First-principles data

AlTi₂C MAX phase, Cl dopant on a C site, 1-in-8 replacement
functional: SOGGA
remark: doubtful: it includes the strain energy of another functional's geometry
ΔE_sub: 1.29 eV

MoNbS₂Se₂, As dopant on a S site (next to 1 Mo and 2 Nb) in a sheet, 1-in-12 replacement
functional: DFT (r2SCAN)
ΔE_sub: 2.25 eV

D022 VPt3 (I4/mmm), Sn substituting for V, 1 in 9
functional: BEEF-vdW
remark: doubtful: it includes the strain energy of another functional's geometry
ΔE_sub: 0.72 eV

rhombohedral FeV₃Nb₂ (R3̄m, no. 166), Zn dopant on a Fe site, 1-in-4 replacement
functional: SCAN+rVV10
remark: doubtful: it includes the strain energy of another functional's geometry
ΔE_sub: 0.49 eV

Ta2Si (I4/mcm), Sn substituting for Si, 1 in 8
functional: r2SCAN-L
ΔE_sub: 3.06 eV

orthorhombic SnTe (tin telluride) (Pnma, no. 62), Al dopant on a Sn site, 1-in-16 replacement
functional: hybrid DFT (HSE06)
remark: doubtful: it includes the strain energy of another functional's geometry
ΔE_sub: 0.65 eV

tetragonal Sn₅Ge₇ (P4̄m2, no. 115), Sb dopant on a Ge site (site 4 of 4), 1-in-14 replacement
functional: hybrid DFT (HSE06)
remark: doubtful: it includes the strain energy of another functional's geometry
ΔE_sub: 0.56 eV

trigonal NbHf₃S₈ (P3̄m1, no. 164), P dopant on a S site (site 3 of 4), 1-in-24 replacement
functional: r2SCAN+D3(BJ)
ΔE_sub: 3.09 eV